{"compound": "La2Mg3Co2", "space_group": "No. 12", "method": "r²SCAN", "La 5d projected DOS at the Fermi level (states/eV per La atom)": 0.64, "La 4f projected DOS at the Fermi level (states/eV per La atom)": 0.072, "Co 3d projected DOS at the Fermi level (states/eV per Co atom)": 0.49}
{"compound": "Ti2PdZn", "space_group": "I4/mmm", "method": "r²SCAN", "reflectance at 450 nm [%]": 48, "reflectance at 550 nm [%]": 50, "reflectance at 633 nm [%]": 51, "reflectance at 650 nm [%]": 51}
{"compound": "HfPt2Zn", "space_group": "No. 59", "method": "r²SCAN", "product of resistivity and electron mean free path along the least favourable axis [×10⁻¹⁶ Ω m²]": 23.1}
{"compound": "CsReOF6", "space_group": "No. 14", "method": "r²SCAN", "elastic stiffness C44 [GPa]": 8.6, "elastic stiffness C55 [GPa]": 7.9, "elastic stiffness C66 [GPa]": 6.6, "elastic stiffness C15 [GPa]": 1.0, "elastic stiffness C25 [GPa]": 0.8, "elastic stiffness C35 [GPa]": 0.7}